Simulation summary

| compound | theory | remark | result |
|---|---|---|---|
| a single Ga adatom on Ir(111) | r²SCAN+rVV10 | - | distance to the nearest Ir atom (at the easiest hop's saddle) 2.46 Å; height above the clean surface's outermost atom (at the easiest hop's saddle) 2.05 Å; Bader charge (at the easiest hop's saddle) 0.50 e; magnitude of its Hirshfeld spin moment (at the easiest hop's saddle) 0.00 μB |
| isolated Co adatom on a pseudomorphic Ir monolayer on Cu(111) | r²SCAN+rVV10 | probably depends on the cell's size; the added element's arrangement is assumed | distance to the nearest Ir atom (at its lowest site) 2.44 Å; height above the clean surface's outermost atom (at its lowest site) 1.93 Å; Bader charge (at its lowest site) 0.57 e; magnitude of its Hirshfeld spin moment (at its lowest site) 2.23 μB |